Task: estimate the HSE06 at r²SCAN's lattice result for the (B_{Si} + C_{Si}) complex in β-Si₃N₄ (P6₃/m) (Cs geometry, charge q = +1) (remark: further local modes may be missing).
Answer: mean distance from C to 3 N neighbours (for the defect's C) 1.389 Å and mean distance from B to 4 N neighbours (for the defect's B) 1.581 Å

Task: estimate the RPBE result for C_{B} in h-BN (at the measured lattice, charge +1, D3h symmetry).
Answer: mean distance from C to 3 N neighbours (for the defect's C) 1.374 Å

Task: estimate the r2SCAN result for interstitial C in wurtzite AlN (P63mc) (charge +4, C3v symmetry).
Answer: mean distance from C to 3 N neighbours (for the defect's C) 1.382 Å and net spin moment 0 μB